DFT results

the reaction Si3H8* → SiH3SiH2* + SiH3* on Si-terminated tetragonal WSi2(112) precovered with 12.9 O per nm², 1.24 nm² cell / rev-vdW-DF2 (remark: this method missed its lab check on clean surfaces' barriers; the surface itself rearranges; it may split as it lands; the layer rearranges into a higher form than its reference, and a lower one may exist; may include a further rebuilding of the surface; a lower path may have been missed; no saddle, and the path may rise further) / peak energy of the proposed reaction pathway with respect to the adsorbed reactant: 3.03 eV
reaction CH$_3$NH$_2$* → CH$_3$* + NH$_2$* on Al/Cu-terminated η2-CuAl(001) (axes b < c < a) / harmonic transition-state theory on r2SCAN+rVV10//rev-vdW-DF2 (remark: the same calculation in rev-vdW-DF2 missed its lab check on barriers) / log10(k$_1$/s⁻¹), forward step, T = 200 °C: -7.4 / log10(k$_1$/s⁻¹), forward step, T = 300 °C: -3.8 / log10(k$_1$/s⁻¹), forward step, T = 400 °C: -1.3 / log10 k$_b$ (s⁻¹ per site, unit coverages) at 300 °C: -13.0 / log10 of the reactive sticking probability at 300 °C: -8.2
amorphous Al2O3 on amorphous InGa3Zn2O8, O atom (bonded to 2 Al at 1.73 to 1.75 Å with an angle of 98°; 1.6 Å from the defect's centre; 2.7 Å into the amorphous Al2O3 from the interface) at an O vacancy (charge +2; 1.2 Å into the amorphous Al2O3 from the interface) in a stack / r2SCAN ΔSCF on HSE06 geometries (remark: atoms' shifts narrowly missed their lab check; one small model of the interface; includes a wider rearrangement of the stack; atoms move off their sites) / O 1s binding energy shift with respect to the same atom without the defect: 0.69 eV
rutile tin dioxide, substitutional Pt impurity at the Sn site, chemical potentials referenced to the elemental phases / rev-vdW-DF2 with HSE06 band edges (remark: not checked against measurements) / energy of defect formation with the Fermi level at the gap centre: 3.61 eV / favored charge state for the Fermi level at the gap center: 0.00 e
rutile GeO2 [P42/mnm], Os on Ge's site, net spin 3 μB at charge +1 and 2 μB at charge 0 / HISS (remark: the spin is unsure; such values missed their lab check) / classical (Franck-Condon) emission energy for radiative electron capture at charge +1: 2.06 eV / vertical photoionisation energy for electron release from charge state 0: 3.63 eV / vertical PL energy, valence band hole captured by the defect at q = 0: 1.41 eV / vertical photoionization energy for hole emission from charge state +1: 2.98 eV
Ge(100)-(2×1):H,OH (one OH and one H per dimer, every OH on the same side of the row) after substituting F for 3.1 OH per nm², removal of one surface atom as GeF2(g), lateral cell area of 1.28 nm² / r2SCAN+rVV10 (remark: not checked against measurements; an upper bound) / removal energy at the easiest site found, with any ligands taken from the surface: 3.85 eV
corundum (alumina), substitutional Y impurity at the Al site adjacent to a substitutional Mg impurity at the Al site, charge -1, atom: Mg with 6 O at 1.92 to 2.11 Å, part of the defect / r2SCAN ΔSCF (remark: such values missed their lab check, which had only other elements; the frozen core may make Mg's shifts 10 to 20% too large) / Mg 2p XPS chemical shift vs. Mg on the Al site (q = -1): 0.03 eV / initial-state term of ΔE$_B$(Mg 2p) (reference: Mg on the Al site, defect charge -1): 0.05 eV / final-state relaxation contribution to the Mg 2p BE shift (reference: Mg on the Al sublattice at charge -1): -0.02 eV
amorphous ternary oxide containing indium and gallium in a mole ratio of 2 to 1, Ga atom (bonded to 5 O; 3.11 Å from the defect) at interstitial H (charge -1; as H on metal; nearest metals In at 1.8 Å, In at 1.8 Å, Ga at 3.0 Å, Ga at 3.1 Å and In at 3.3 Å) / LAK on r2SCAN geometries (remark: such values missed their lab check; a learned potential made the glass; usually not the lowest form at this charge) / ⁷¹Ga quadrupole coupling constant (C_Q): 25.0 MHz
reaction AlH3(N(CH3)3)* → AlH3* + N(CH3)3* on Al/Rh-terminated RhAl(110) precovered with 3.0 CH2CHCH2 per nm², simulation cell of 1.01 nm² in the surface plane / rev-vdW-DF2 (remark: this method missed its lab check on clean surfaces' barriers; only an estimate, as no saddle converged) / E$_a$ from the adsorbed reactant: 0.70 eV / E$_a$,app (from the gas-phase reactant): -1.62 eV / E$_{TS}$(covered) − E$_{TS}$(clean), both relative to the gas phase: 0.66 eV
interstitial H near the Si$_3$N$_4$/Si(111) interface, amorphous Si$_3$N$_4$ layer, 0.8 Å away from interface 2, bonded to 1 nitrogen when the charge is +1 and to 1 silicon when it is -1 / HISS (remark: one site in one model; the H stays a proton, with its electrons on the stack's own atoms; the same calculation in HSE06 missed its lab check) / effective correlation energy U for defect charge q = 0: 0.57 eV
ruthenium [P6$_3$/mmc, #194], randomly placed F atoms on Ru sites, 3.1 for every 100 atomic sites of the perfect crystal / LDA on PBEsol geometries (remark: many defects may have changed form on relaxing) / g(E$_F$), electronic density of states per atom at the Fermi level: 0.82 states/(eV atom)
densified amorphous SiO2, reaction Si-O + NH3 → Si-NH2 + H-O of one molecule with one Si-O bond, at one 1.62 Å bond picked as typical, with the attacked Si bonded to 4 O, and the leaving O to 2 Si at an angle of 137° to the bond / r2SCAN on r2SCAN+rVV10 geometries (remark: the same calculation in r2SCAN+rVV10 missed its lab check on reaction energies; the glass is a bond-switching model; other bonds change too; the attacked bond doesn't fully break) / ΔE$_{rxn}$ (vs. free molecule + empty glass, negative = favourable): 1.72 eV
reaction Al(Me-amd)I* → AlI* + Me-amd* on Al-terminated NiAl(100), Me-amd: N,N'-dimethylacetamidinate / harmonic transition-state theory on r2SCAN+rVV10//rev-vdW-DF2 (remark: the same calculation in rev-vdW-DF2 missed its lab check on barriers; a lower minimum than the products' lies just after the saddle) / log10 k$_b$ (s⁻¹ per site, unit coverages) at 300 °C: 6.1
Sc(Me-amd)3 adsorbed on Al/Sc-terminated Al3Sc(111) precovered with 6.9 H per nm², 2.03 nm² cell, Me-amd: N,N'-dimethylacetamidinate / rev-vdW-DF2 (remark: this method missed its lab check on clean surfaces; the search may have missed a lower arrangement of the layer) / adsorption energy, with more negative values meaning stronger binding: -1.99 eV
titanium dioxide [I4$_1$/amd, #141], anatase-type lattice, tensile strain along [100] under uniaxial stress, other stresses relaxed / RPBE (remark: the same calculation in r2SCAN missed its lab check; in r2SCAN an instability sets in before the peak) / tensile σ$_{ideal}$ (first true-stress peak): 17.9 GPa
OH/4H-SiC(0001) (1 ML, Si on-top sites), band of the Si-O stretch of OH bonded to Hf and Si (2 modes per cell) at the reacting site after the step O-H* + HfCl4 → O-HfCl3* + HCl, lateral cell size 1.0 nm² / GGA-PBEsol (remark: not checked against measurements; an idealized termination; the product may have lower forms) / per-cell infrared absorption intensity for light polarized normal to the surface: 22 km/mol